First-principles data

We ran SevenNet-0 (machine-learned potential) on yttrium scandium germanide (YScGe2) (#38) and found that its frequency of the lowest Γ-point optical mode (negative values denote imaginary frequencies) is 34.03 cm^-1. When zinc oxide (ZnO) ((10-10)-plane biaxial strain: -3%, cell clamped out of plane) is calculated with PBEsol, the frequency of the lowest Γ-point optical mode (negative values denote imaginary frequencies) is 75.53 cm^-1.